Within r2SCAN ΔSCF, Ca on Zr's site next to F on O's site in monoclinic ZrO2 [P21/c] (charge -1, on the O site with 3 Zr at 2.05 to 2.16 Å, atom: Ca with 6 O at 2.20 to 2.39 Å and 1 F at 2.24 Å, part of the defect) (remark: such values missed their lab check, which had only other elements) is found to have a ΔEB(Ca 2p) relative to Ca_Zr (q = -2) of 0.45 eV, an initial-state component of the Ca 2p XPS chemical shift, referenced to calcium substituting for zirconium in the -2 charge state of 0.40 eV and a final-state screening term in ΔEB(Ca 2p) relative to Ca_Zr(q = -2) of 0.05 eV.